Ru(0001) with 6.0 Cl/nm² on the terrace, etch step *RuCl + *Cl → RuCl2(g) (the Ru is an adatom, and takes Cl from the terrace), 1.01 nm² cell by r2SCAN+rVV10 (remark: not checked against measurements; the open-shell product is less sure) => overall barrier height with desorption, max(Ej − Ei) for state j after state i 4.00 eV
amorphous HfO2 surface with an OH density of 6.7 nm⁻², reaction O-[C5H13O2Si]* + Hf(MeCp)2Me(OMe) → O-Hf(MeCp)2(OMe)* + [C5H13O2Si]Me* (Hf(MeCp)2Me(OMe) = methoxo(methyl)bis(methylcyclopentadienyl)hafnium) at a full inhibitor layer of trimethoxy(propyl)silane (bound by Si(nPr)(OMe)3 + H* → SiC5H13O2* + CH4O; 2.5 per nm²), less one molecule per cell,, 1.19 nm² cell by r2SCAN+rVV10 (remark: a spectator ligand has slipped on or left its metal; an unconfirmed saddle; one patch of a glass that a learned potential made) => transition-state Bader charge of the reacting O atom -1.50 e, transition-state Bader charge of the reacting Si atom 3.15 e, transition-state Bader charge of the reacting Hf atom 2.44 e, transition-state Bader charge of the reacting C atom -0.51 e
InGaZnO4 with an amorphous structure, In atom (bonded to 5 O; to 6 O without the defect; 3.30 Å from the defect) at interstitial H (charge -1; as H on metal; nearest metals In at 1.8 Å, In at 2.0 Å, Ga at 2.7 Å, Zn at 2.7 Å and Zn at 3.0 Å) by DFT-r2SCAN (remark: not checked against measurements; a learned potential made the glass; usually not the lowest form at this charge; includes a lasting rearrangement of the glass; without the cell's charged background, about 0.2 eV higher per unit of positive charge; with the core hole its sign may differ) => initial-state indium 1s core-electron binding energy minus its mean value in the film without defects -0.15 eV, In 1s BE shift (initial state only, same atom, defective minus pristine) 0.07 eV
gas-phase reaction LaCp3(PH3) → LaCp3 + PH3 by a collision-limit estimate on r2SCAN-D4//PBE0-D3(BJ) (remark: not checked against measurements) => common logarithm of an upper bound on the high-pressure-limit rate constant in s⁻¹ at 200 °C 11.9, common logarithm of an upper bound on the high-pressure-limit rate constant in s⁻¹ at 300 °C 12.8